HSE03 predicts that tetragonal AgCs₂GeBr₅Cl in I4mm, no. 107 (in the Cs₂AgPbBr₅Cl lattice) has a computed band gap of 0.00 eV.

HISS predicts that PtNi7 in P-6m2 has a computed band gap of 0.00 eV.

HSE06 predicts that orthorhombic CrSiO₃ in Pmma, no. 51 (120-degree spiral spin configuration) has a computed band gap of 3.45 eV.

HSE06 predicts that monoclinic GaAl₃Ru₂ in C2, no. 5 has a computed band gap of 0.61 eV.

LDA gives Mg2SnSe4 in Cmc21 (remark: doubtful: the gap is so narrow that the bands may be crossed or inverted) a computed band gap of 0.06 eV.

DD-r2SCANH predicts that monoclinic Ge₄Se₃Te in Pm, no. 6 has a computed band gap of 0.98 eV.

HSE06 gives rhombohedral Co₂Sc₄Li in R3̄m, no. 166 (remark: doubtful: it relaxed to a cell whose proportions differ from the given one's by over 8%) a computed band gap of 0.00 eV.

HSE06 predicts that trigonal Cu₃Al₃SeS₅ in P31m, no. 157 has a computed band gap of 2.18 eV.